At the HSE06 on r2SCAN geometries level, InGaZnO4 (R3m) with Se on 6.25% of the O sites (3.1×10²¹ cm⁻³) (crystal with Ga and Zn in separate layers, periodic array of neutral dopants, site beside 1 Ga and 3 Zn, at the undoped r2SCAN lattice, site symmetry 3m, no spin-orbit coupling) (remark: not checked against measurements; another form is close in energy, and other methods may prefer it) shows a host-core-aligned shift of the conduction band minimum (CBM) with doping of 0.118 eV, a fraction of spectral weight preserved at the conduction band edge of 92 % and a projection of the CBM state onto Se of 2.6 %.

According to LAK on r2SCAN geometries, β-Ga2O3 (C2/m) with 8.33% Ce occupancy of the Ga sublattice (N_Ce = 3.2×10²¹ cm⁻³) (periodic neutral impurity centers, 6 O in the first coordination shell, pristine r2SCAN lattice vectors, non-SOC calculation) (remark: not checked against measurements; dopant states pin the Fermi level, so the carrier count is an estimate) has a host-core-aligned shift of the conduction band minimum (CBM) with doping of 0.306 eV, a fraction of spectral weight preserved at the conduction band edge of 79 %, a projection of the CBM state onto Ce of 2.7 % and an exchange splitting of the conduction band minimum (minority minus majority spin) of 0.019 eV.

According to HSE06 on r2SCAN geometries, 4H-SiC (P63mc) with B on 1.56% of the C sites (7.6×10²⁰ cm⁻³) (periodic array of neutral dopants, site beside 4 Si (quasi-cubic), at the undoped r2SCAN lattice, site symmetry 3m, no spin-orbit coupling) (remark: not checked against measurements; another form is close in energy, and other methods may prefer it; its carriers are neither clearly free nor bound) has a host-core-aligned shift of the conduction band minimum (CBM) with doping of 0.045 eV, a fraction of spectral weight preserved at the conduction band edge of 99 %, a projection of the CBM state onto B of 0.5 % and an exchange splitting of the conduction band minimum (minority minus majority spin) of 0.006 eV.

At the TASK on r2SCAN geometries level, 4H-SiC:B (P63mc, [B] = 3.0×10²¹ cm⁻³, 6.25% of C sites) (neutral dopant in a periodic supercell, quasi-cubic site with 4 Si neighbors, undoped r2SCAN lattice parameters, 3m site symmetry, without SOC) (remark: not checked against measurements; another form is close in energy, and other methods may prefer it; its carriers are neither clearly free nor bound) shows a host-core-aligned shift of the conduction band minimum (CBM) with doping of 0.154 eV, a fraction of spectral weight preserved at the conduction band edge of 98 %, a projection of the CBM state onto B of 1.9 % and an exchange splitting of the conduction band minimum (minority minus majority spin) of 0.017 eV.

At the r2SCAN level, GaN (P63mc) with Ge on 6.25% of the N sites (2.7×10²¹ cm⁻³) (periodic array of neutral dopants, at the undoped r2SCAN lattice, no spin-orbit coupling) (remark: not checked against measurements) shows a host-core-aligned shift of the conduction band minimum (CBM) with doping of 0.074 eV, a fraction of spectral weight preserved at the conduction band edge of 83 %, a projection of the CBM state onto Ge of 1.0 % and an exchange splitting of the conduction band minimum (minority minus majority spin) of 0.019 eV.

According to r2SCAN, β-Ga2O3 (C2/m) with 2.78% S occupancy of the O sublattice (N_S = 1.6×10²¹ cm⁻³) (periodic array of neutral dopants, site beside 3 Ga (1 of them tetrahedral), at the undoped r2SCAN lattice, no spin-orbit coupling) (remark: not checked against measurements) has a host-core-aligned shift of the conduction band minimum (CBM) with doping of 0.137 eV, a fraction of spectral weight preserved at the conduction band edge of 97 % and a projection of the CBM state onto S of 1.6 %.

At the HSE06 on r2SCAN geometries level, 4H-SiC:B (P63mc, [B] = 1.3×10²¹ cm⁻³, 2.78% of C sites) (neutral dopant in a periodic supercell, quasi-cubic site with 4 Si neighbors, undoped r2SCAN lattice parameters, 3m site symmetry, without SOC) (remark: not checked against measurements; another form is close in energy, and other methods may prefer it; its carriers are neither clearly free nor bound) shows a host-core-aligned shift of the conduction band minimum (CBM) with doping of 0.078 eV, a fraction of spectral weight preserved at the conduction band edge of 99 %, a projection of the CBM state onto B of 0.9 % and an exchange splitting of the conduction band minimum (minority minus majority spin) of 0.011 eV.

According to TASK on r2SCAN geometries, 3C-SiC (space group F-43m) with 0.926% of the Si atoms replaced by In (4.5×10²⁰ cm⁻³) (neutral dopants in a periodic supercell, undoped r2SCAN lattice parameters, without SOC) (remark: not checked against measurements; its carriers are neither clearly free nor bound) has a host-core-aligned shift of the conduction band minimum (CBM) with doping of 0.036 eV, a fraction of spectral weight preserved at the conduction band edge of 99 %, a projection of the CBM state onto In of 0.9 % and an exchange splitting of the conduction band minimum (minority minus majority spin) of 0.000 eV.